Calculated properties

Formula & Symmetry & Case & Theory & Remark & Result \\
\hline
Al3Ni2 & P-3m1 & zinc at the aluminum position (Zn_Al), lowest of the nonequivalent sites, elemental-reference or zero-vacancy-energy bounds for the rich limits, equilibrium with other compounds disregarded & DFT (r2SCAN) & not checked against measurements & solution energy of Zn under Ni-rich conditions, relative to bulk Zn -0.22 eV; solution energy of Zn under Al-rich conditions, relative to bulk Zn 0.84 eV \\
otherwise clean (110)-oriented GaSb surface & - & reaction CH3* + H* → CH4(g) (recombinative desorption) at two top atoms that face each other across a trough (Ga-CH3 and Sb-H), A = 1.58 nm² per surface cell & r2SCAN+rVV10 & not checked against measurements & ΔE_rxn (separated products) -0.74 eV; reaction energy with products still adsorbed -0.92 eV; desorption energy of the gas-phase product 0.18 eV \\
amorphous oxide of In and Zn in the atomic ratio 2:1 & - & O atom (neighbours In at 2.07 Å (which has 6 O), In at 2.09 Å (5 O), In at 2.11 Å (6 O)), sample 2, generated by quenching, no defect introduced, smeared by 1 eV, energy axis anchored to the peak position measured for ZnO & r2SCAN with half a core hole & not checked against measurements; a learned potential made the glass & oxygen K-edge photoabsorption cross section at peak 1 of 3 0.88 Mb; absolute height of the 2nd of 3 peaks in the oxygen K-edge absorption spectrum 0.80 Mb; σ_peak (O K-edge XAS, peak 3 of 3) 0.94 Mb \\
hydroxylated rutile SnO2(110) with 4.7 on-top OH and 4.7 bridging OH per square nanometre & - & reaction O-H* + O-SnMe(NMe2)2* → (O)2SnMe(NMe2)* + HNMe2 (later ligand exchange; following O-H* + SnMe(NMe2)3 → O-SnMe(NMe2)2* + HNMe2; the grafted Sn is bonded to one O and one OH of the surface), A = 1.29 nm² per surface cell & rev-vdW-DF2//r2SCAN+rVV10 & r2SCAN+rVV10 missed its lab check on barriers; other bonds change too; sensitive to the slab's thickness & barrier for the back reaction of the adsorbed products 0.39 eV; overall kinetic barrier for reaction and desorption (largest cumulative climb between any state and a later one) 0.80 eV \\
transition state for gas-phase oxidative addition of CH3CH2I to RuCl2(CO)2 to give Ru(C2H5)Cl2I(CO)2 & - & singlet-state reaction & ωB97X-D3(BJ) & - & imaginary frequency ν‡ (absolute value) 246 1/cm; r(Ru–C) for the extra bond linking the two reactants 2.39 angstrom; bond order (Mayer) of the additional Ru···C bonding interaction between the reactants 0.20; r(Ru–H) for the extra bond linking the two reactants 1.91 angstrom; bond order (Mayer) of the additional Ru···H bonding interaction between the reactants 0.17; sum of Hirshfeld charges on the atoms of the first reactant -0.23 e \\
cubic Y2O3 & Ia-3 & Si on Y's site next to a vacancy of O, charge +2, spin 1/2, on the Y site with 6 O at a mean 2.28 Å, about C1 symmetry, nucleus: Y with 5 O at 2.19 to 2.41 Å, 4.08 Å from the atom with the most spin & hybrid DFT (HSE06) & hardly checked against measurements for such a metal; the orbital term is left out, and may be large; the isotropic part lacks core polarization & ⁸⁹Y principal hyperfine coupling constant (smallest in magnitude) -72.9 MHz; intermediate-magnitude principal value of the ⁸⁹Y hyperfine tensor -73.3 MHz; ⁸⁹Y principal hyperfine coupling constant (largest in magnitude) -88.6 MHz \\
Al monomer at a close-packed step on Ag(100) & - & - & RPBE & the same calculation in r2SCAN+rVV10 missed its lab check on barriers & diffusion barrier for hops on the terrace above the step 0.564 eV; activation energy for adatom hopping along the foot of the step 0.385 eV; step-down diffusion barrier via the hopping mechanism, relative to the upper-edge site 0.703 eV; Ehrlich–Schwoebel barrier for hopping (step-descent saddle energy minus terrace saddle energy) 0.206 eV; exchange barrier for interlayer transport down the step, measured from the upper-edge site 0.143 eV; ES barrier for descent by exchange, E_saddle(step) − E_saddle(terrace) -0.354 eV \\
iridium monosilicide (IrSi) & Pnma & migration of the rhodium interstitial, lattice parameters b < a < c & DFT (r2SCAN) & - & Bader charge of Rh in the lowest-energy configuration -0.50 e; magnetic moment of the rhodium atom in the minimum-energy configuration 0 μB; relaxation volume in the lowest-energy state 19.3 Å^3; shortest Rh-Si distance in the lowest-energy state 2.39 angstrom; shortest Rh-Ir distance in the lowest-energy state 2.78 angstrom \\